Computed values

Crystal; Case; Functional; Remark; Result
Kr–Ba pair (neutral atoms, isolated); lowest state identified, atoms colliding head-on, vs. initial relative kinetic energy; scalar-relativistic ωB97M-V; not checked against measurements; "classical turning point at 1000 eV 0.697 Å; classical turning point at 3000 eV 0.4903 Å"
Co–Se pair (neutral atoms, isolated); lowest state identified, atoms colliding head-on, vs. initial relative kinetic energy; scalar-relativistic CCSD(T); not checked against measurements; "classical turning point at 3 eV 1.585 Å; classical turning point at 10 eV 1.438 Å; classical turning point at 30 eV 1.241 Å"